Calculated properties

## C16H18N2O3 [P21]
r2SCAN+rVV10 results
volume: 8.6 Å³/atom